First-principles data

formula  system  method  remark  transition-state Hirshfeld charge of the reacting hydrogen atom [e]
amorphous Si$_{2}$N$_{2}$O surface with 1.7 NH$_{2}$/nm², 3.4 OH/nm² and 3.4 NH/nm²  etch step (*O)2Si(OH)2 + H2O(g) → (*O)Si(OH)3 + *OH (H2O breaking the Si-O back bond; once the site has reacted with 1 H2O), reaction site: Si, initial bonds to O: 1.60, 1.63, 1.63 and 1.63 Å, bond broken: 1.60 Å, cell area: 1.18 nm²  r2SCAN+rVV10  one patch of a glass that a learned potential made; one site of one small amorphous model; the surface is metastable, as it has a lower form  0.11